Computed values

DFT (PBEsol) gives monoclinic Hf4CN3 (C2/c) (sheared by +3% between the [010] and [100] axes) a theoretical band gap of 0.0 eV.
DFT (r2SCAN) predicts that ZrNiAgSi2 (I-4m2) has a theoretical band gap of 0.0 eV.
DFT (r2SCAN) gives trigonal Mg2PbZnS4 (P3m1) (at the lattice parameters of Mg2HgZnS4) a theoretical band gap of 1.7 eV.
hybrid DFT (HSE06) gives tetragonal Cd2STe (I-42d) a theoretical band gap of 1.6 eV.
hybrid DFT (HSE06) predicts that orthorhombic KAuS2 (Cmcm) (at the lattice parameters of RbAuS2) has a theoretical band gap of 1.9 eV.
optPBE-vdW predicts that monoclinic Ag3Al5 (Cm) ((001) plane strained biaxially by +2%, remaining dimensions unchanged) has a theoretical band gap of 0.0 eV.
GLLB-SC predicts that trigonal Mg2Al2Se5 (P-3m1) (under an applied pressure of 1 GPa) has a theoretical band gap of 3.0 eV.
DFT-LDA predicts that tetragonal PbInN (P4/nmm) has a theoretical band gap of 0.0 eV.
DFT-LDA predicts that sulvanite NbCu3Te4 (P-43m) has a theoretical band gap of 0.9 eV.
hybrid DFT (HSE06) predicts that monoclinic PtPd2Zn6 (C2/m) ((001) plane strained biaxially by -2.25%, remaining dimensions unchanged) has a theoretical band gap of 0.0 eV.
hybrid DFT (HSE06) predicts that tetragonal Pb3CdSe4 (I4/mmm) (atomic ordering with I4/mmm symmetry) has a theoretical band gap of 0.0 eV.
DFT (r2SCAN) predicts that hexagonal Ga2Se3 (P61) ((10-10) plane strained biaxially by +1%, remaining dimensions unchanged) has a theoretical band gap of 1.4 eV. When unstrained Ga2Se3 (phase not stated) is measured, the band gap is 1.98 eV.
PBEsol+DMFT gives cubic HoNiBi (F-43m) (remark: 4f levels left out) a theoretical band gap of 0.0 eV.
PBE0 gives hexagonal LaAuPb (P63mc) (sheared by +2.25% between the [1-100] and [0001] axes) a theoretical band gap of 0.0 eV.
DD-RSH-CAM predicts that monoclinic C4H3P3 (Pc) has a theoretical band gap of 3.7 eV.
DFT (PBEsol) predicts that tetragonal MgY2Ag (P4mm) has a theoretical band gap of 0.0 eV.